First-principles data

Task: estimate the r²SCAN+rVV10 result for a top La atom (originally bonded to 8 Cl) carrying 1 TMEDA (TMEDA = tetramethylethylenediamine) on (10-10) facet of LaCl3 (A = 1.96 nm² per surface cell) (remark: a state may be metastable).
Answer: Bader charge of the La atom 2.15 e, combined Bader charge of the ligands 0.11 e, Δz(La), outward positive 0.43 Å, shortest La–surface bond length 2.89 Å and remaining surface coordination of the La atom, ligands excluded 7

Task: estimate the HSE06 on r²SCAN+rVV10 geometries result for anatase TiO2 ((112) film at -2% biaxial strain, space group C2/c) (remark: not checked against measurements).
Answer: calculated band gap 3.7 eV

Task: estimate the LAK on r²SCAN geometries result for an O atom (bonded to 1 In and 2 Zn at 1.99 to 2.04 Å) in amorphous InGaZnO_x (In/Ga/Zn molar ratio 5/1/3) (pristine, quenched model 2) (remark: such values missed their lab check; a learned potential made the glass).
Answer: ¹⁷O quadrupole coupling constant (C_Q) -4.60 MHz

Q: What does DFT-HSE06 give for Ni replacing Al (NiAl) in AlN (energetically preferred configuration in each charge state) (remark: not checked against measurements)?
A: The P_min (q = 0), lowest principal value of the elastic dipole tensor Pij (P > 0 for expansion) is 1.7 eV, the middle principal value of the elastic dipole tensor Pij at q = 0 (positive = expands the crystal) is 1.7 eV and the largest principal value of the elastic dipole tensor in charge state 0 (positive for lattice expansion) is 2.0 eV.

Task: estimate the RPBE result for the Σ19 (532)[-111] symmetric tilt grain boundary in rock-salt TiN (remark: not checked against measurements).
Answer: W_sep (work of separation) 1.97 J m⁻²

Q: What does HSE06 (partly with r²SCAN force constants) + T-matrix and Boltzmann transport give for Si replacing Al (SiAl) in α-Al2O3 (charge state +1, free-carrier scattering neglected, defect concentration 1 × 10²⁰ cm⁻³, directionally averaged) (remark: the same calculation in r2SCAN missed its lab check on dopants that give free carriers; the defect's scattering is probably a little low)?
A: The phonon thermal conductivity at room temperature with defect-induced force-constant changes but no mass difference is 36.0 W m⁻¹ K⁻¹.

Q: What does rev-vdW-DF2 give for the formation of Al(N(CH3)2)2* and (Cp)* from Al(N(CH3)2)2(Cp)* on NiAl(110) terminated by both Al and Ni atoms (remark: this method puts whole depositions too far uphill)?
A: The energy change of the surface reaction, each species adsorbed on its own is -0.05 eV.

Task: estimate the transition-state theory on r²SCAN+rVV10 result for the reaction N-H* + Ru(cymene)(chd) → N-Ru(chd)(cymene·H)* (Ru(cymene)(chd) = (1,3-cyclohexadiene)(p-cymene)ruthenium) on amorphous Si3N4 with 4.3 NH2 and 4.3 NH per nm² (1.16 nm² cell, gas at 10 Pa) (remark: this method missed its lab check on sticking probabilities; a lower path may exist; crowded by its periodic images; its edge-sharing tetrahedra may be unusually reactive; one patch of a glass that a learned potential made; the product can fall back, so it assumes a further step that takes 1 s; the saddle may be that of another motion; the slab has a lower form; with estimated vibrations).
Answer: log10(r_net / s⁻¹) per site at 150 °C, competing reactions neglected -19.9, log10(r_net / s⁻¹) per site at 250 °C, competing reactions neglected -19.0, log10(r_net / s⁻¹) per site at 350 °C, competing reactions neglected -18.3 and log10(r_net / s⁻¹) per site at 450 °C, competing reactions neglected -17.8

Task: estimate the r²SCAN-D4//PBE0-D3(BJ) result for the gas-phase reaction HfCl3(NHiPr) → HfCl3(NH2) + propene (remark: not checked against measurements).
Answer: Δ‡H at 298 K (one step) 267.2 kJ/mol

Task: estimate the DFT-r2SCAN result for w-Al0.75Sc0.25N with 6.25% O on the anion sublattice and 2.08% compensating vacancies on the cation sublattice ((0001) film, -2% biaxial strain, one Al35Sc12N45O3 SQS) (remark: not checked against measurements).
Answer: lattice constant a 3.160 Å and lattice parameter c 5.101 Å

Task: estimate the rev-vdW-DF2 result for the reaction MoO2Br* → MoOBr* + O* on Si-terminated tetragonal MoSi2(112) (remark: this method missed its lab check; the surface itself rearranges).
Answer: forward barrier Ea,fwd, referenced to the adsorbed reactant 1.00 eV

Q: What does transition-state theory on r²SCAN+rVV10 (no better than guessing on published processes) give for the initial uptake of Mo(CO)6 with no inhibitor on clean Mo(110) compared with amorphous SiO2 with an OH density of 4.1 nm⁻² (precursor pressure at the surface 10 Pa) (remark: this method missed its lab check on sticking probabilities; first steps on ideal surfaces, not a film's selectivity; one patch of a glass that a learned potential made; the slab has a lower form; this approach missed its lab check on selectivity; uptake on Mo(110) may be too high)?
A: The log10 of the uptake rate ratio of Mo(110) to SiO2 at 150 °C is 9.9, the log10 of the uptake rate ratio of Mo(110) to SiO2 at 250 °C is 8.8 and the log10 of the uptake rate ratio of Mo(110) to SiO2 at 350 °C is 8.1.